r2SCAN+D3(BJ) predicts that OsOBrCl [C2/c, monoclinic] has a D(E) averaged from about 0.4 eV below to about 0.4 eV above EF of 0.252 states/eV per atom and a ΔH_mix relative to OsOCl2 (Immm) and OsOBr2 (Immm) of 0.928 meV/atom.
optB88-vdW gives Mg3IrAu2 [P4/mmm] a D(E) averaged from about 0.4 eV below to about 0.4 eV above EF of 0.306 states/eV per atom.
DFT-r2SCAN predicts that a neutral vacant tantalum site (Va(Ta)) (site 1 of 2) in Ta2WMoSe8 [P1, triclinic] (24-atom cell) has a D(E) averaged from about 0.4 eV below to about 0.4 eV above EF of 0.365 states/eV per atom.
HSEsol gives LaPt2Zn2 [P4/mmm, tetragonal] a D(E) averaged from about 0.4 eV below to about 0.4 eV above EF of 0.383 states/eV per atom.
DFT-PBEsol predicts that VSnS4 [Imma, orthorhombic] has a frequency of the lowest Γ-point optical mode (negative values denote imaginary frequencies) of -138.2 cm⁻¹.
r2SCAN+D3(BJ) predicts that a neutral vacant tellurium site (Va(Te)) (site 4 of 9) in Sc2Bi3SbTe9 [P1, triclinic] (30-atom cell) has an average outward breathing displacement of the defect's nearest neighbours of -0.171 Å and a maximum change in position of a host atom of 0.527 Å.
MACE-MPA-0 (machine-learned potential) predicts that the (010) surface of ScMoB2 [Amm2] (4.9 Å film) has a specific surface energy of 2.63 J/m2.
DFT-r2SCAN gives CdZnTe2 [I-42d, tetragonal] a calculated band gap Eg of 1.45 eV.
r2SCAN+D4 gives a neutral O interstitial in Ga8P3As5 [R3m] (48-atom cell) a calculated widest band gap in the vicinity of the Fermi level of 1.208 eV and a calculated highest occupied to lowest unoccupied eigenvalue gap of 1.208 eV.
HISS predicts that a (0001) slab of MnPt2Ni9 (about 12 Å thick ({111} on the underlying cubic axes), with Co for the outermost Ni) has a D(E) averaged from about 0.2 eV below to about 0.2 eV above EF of 0.233 states/eV per atom, a spin polarisation near the Fermi level of 14.54 % and a maximum site-projected spin moment of 4.142 μB.
OFR2 predicts that Hf3Zr5C4S2O2 [Pm, monoclinic] (remark: doubtful: it includes the strain energy of another functional's geometry) has a formation energy per atom of -1.67 eV per atom.
DFT-PBEsol gives Ni7Sn [Fm-3m, cubic] a unit-cell parameter a of 7.157 Å.
SevenNet-l3i5 (machine-learned potential) gives a germanium substitutional on silicon (Ge(Si)) in Al2SiSe [I-42d, tetragonal] (1 in 8) an energy of substitution of -0.37 eV.
DFT-r2SCAN predicts that Au3TaSe2S2 [Cmm2] has a vt (polycrystal) of 1.516 km/s and a θD^el of 167.8 K.
DFT-r2SCAN gives SrEuAg2Cu2Ge4 [C222, orthorhombic] a formation energy per atom of -0.38 eV per atom.
HSEsol predicts that La5YC3Se3 [Cm, monoclinic] has a me* of 0.34 m0.
DFT-HSE06 gives a zinc substitutional on gallium (Zn(Ga)) in a sheet of In3GaSe3S (1 in 4) (remark: doubtful: it includes the strain energy of another functional's geometry) an energy of substitution of 0.81 eV.
DFT-r2SCAN predicts that ScAgSe2 [P-3m1, trigonal] has a C44 of 12.51 GPa, a Poisson's ratio (Hill) of 0.357, an isotropic aggregate VP of 4.065 km/s, a vt (polycrystal) of 1.914 km/s and a θD^el of 229.5 K.
BEEF-vdW predicts that an Y2IrIn(110) slab [P4/mmm, tetragonal] (12.1 Å film) has a work function Φ of 3.64 eV.
SevenNet-l3i5 (machine-learned potential) predicts that a neutral vacant gallium site (Va(Ga)) (11-fold site) in ScIr2Ga4 [R-3m, rhombohedral] (49-atom cell, from the pure elements) has an E_f of 1.31 eV.
DFT-r2SCAN gives a RuNi(11-20) slab [P3m1, trigonal] (5.2 Å film) a D(E) averaged from about 0.2 eV below to about 0.2 eV above EF of 1.339 states/eV per atom, a spin polarisation near the Fermi level of -10.55 % and a maximum site-projected spin moment of 1.291 μB.
rVV10 predicts that a zinc substitutional on hafnium (Zn(Hf)) in 1T-HfTe2 (1 in 9) has a D(E) averaged from about 0.4 eV below to about 0.4 eV above EF of 0.330 states/eV per atom.
HSE06+D3(BJ) predicts that a neutral vacant sulfur site (Va(S)) (site 4 of 4) in WMo2VS8 [P-6m2, hexagonal] (36-atom cell, from the pure elements) (remark: doubtful: it includes the strain energy of another functional's geometry) has an E_f of 2.05 eV.
DFT-r2SCAN gives a neutral C vacancy (site 2 of 3) in Nb6C3N [R3] (40-atom cell) a D(E) averaged from about 0.4 eV below to about 0.4 eV above EF of 0.406 states/eV per atom.